Formula, Space group, Functional, Result
monoclinic CsErGeTe3, P21/m, r2SCAN+rVV10, hole mass (along b) 0.44 m_e; hole mass (along [101]) 1.3 m_e; hole mass (at 14° from [10−1]) 17 m_e
hexagonal SrCdOSe, P63mc, r²SCAN, hole mass (in the ab plane) 0.74 m_e; hole mass (along c) 2.8 m_e
orthorhombic BaCe2ZnN4, Cmcm, r²SCAN, hole mass (along a) 1.0 m_e; hole mass (along b) 1.8 m_e; hole mass (along c) 5.2 m_e
Cs3TeO3F3, R3, r²SCAN, hole mass (in the ab plane) 12 m_e
rhombohedral NaAcTe2, R-3m, r2SCAN+rVV10, hole mass (in the ab plane) 1.9 m_e; hole mass (along c) 0.48 m_e
Sc3SnS6, R-3, r²SCAN, hole mass (in the ab plane) 1.7 m_e; hole mass (along c) 0.48 m_e
monoclinic NaZnPuO5, C2/c, r²SCAN, hole mass (at 15° from a) 2.3 m_e; hole mass (along b) 2.8 m_e; hole mass (at 15° from the normal to the ab plane) 6.9 m_e
Rb2TaBr5Cl, I4mm, r2SCAN+rVV10, hole mass (in the ab plane) 13 m_e